Simulation summary

At the PBEsol ΔSCF on r2SCAN+rVV10 geometries level, a surface Al atom (bonded to 4 O, and to O of the adsorbate; 1.7 Å below the adsorbate-free surface's top heavy atom) beside intact adsorbed AlMe2(OiPr) on amorphous Al₂O₃ with 7.2 OH groups/nm² (adsorbed at a surface density of 0.90 × 10¹⁴ per cm²) (remark: its lab check passed, but had no case like this; one small patch, and a learned potential made the glass; the surface is metastable, as it has a lower form; its calibration, in a metal, may not carry over; a bond of the surface opens) shows a BE(Al 2p3/2) relative to E_vac of the surface prior to adsorption (single-line experimental calibration) of 79.49 eV.
At the RPBE ΔSCF on r2SCAN+rVV10 geometries level, a surface Al atom (bonded to 6 Ru and 3 Al, and to Cl of the adsorbate; level with the adsorbate-free surface's top heavy atom) beside reacted SiCl4 (split into Cl2Si (on Ru) and 2 × Cl (on Al and Ru)) on bare RuAl(110) (coverage 1.00 per nm²) (remark: its lab check passed, but had no case like this; its calibration, in a metal, may not carry over; other products may be lower) shows an Al 2p3/2 BE (vs. E_F, one-point calibration to experiment) of 72.42 eV.
At the RPBE ΔSCF on r2SCAN+rVV10 geometries level, a surface Al atom (bonded to 6 Ni and 2 Al, and to F of the adsorbate; 0.3 Å above the adsorbate-free surface's top heavy atom) beside adsorbed atomic F on clean (110)-oriented NiAl surface (adsorbed at a surface density of 1.08 × 10¹⁴ per cm²) (remark: its lab check passed, but had no case like this; its calibration, in a metal, may not carry over) shows an Al 2p3/2 BE (vs. E_F, one-point calibration to experiment) of 72.65 eV.
At the HSE06 ΔSCF on r2SCAN+rVV10 geometries level, a surface Al atom (bonded to 3 N, and to Cl of the adsorbate; level with the adsorbate-free surface's top heavy atom) beside intact adsorbed AlMe2Cl on clean (101̄0)-oriented AlN surface (adsorbed at a surface density of 1.08 × 10¹⁴ per cm²) (remark: its lab check passed, but had no case like this; its calibration, in a metal, may not carry over; at best metastable, as a reacted form is lower) shows a BE(Al 2p3/2) relative to E_vac of the surface prior to adsorption (single-line experimental calibration) of 78.06 eV.